Computed values

Formula  Space group  Functional  Result
Ti8C3N4  No. 12  r2SCAN meta-GGA  magnetic moment 0.0 μB per atom
ordered In0.875Al0.125P  No. 216  G0W0@r2SCAN  one-shot GW band gap 1.75 eV
Ba3Ti2O7  No. 42  r2SCAN meta-GGA  V/N 14 Å³ per atom
NaZr3Te6  P-31m  r2SCAN+rVV10  elastic shear modulus 17 GPa; modulus of elasticity in tension 42 GPa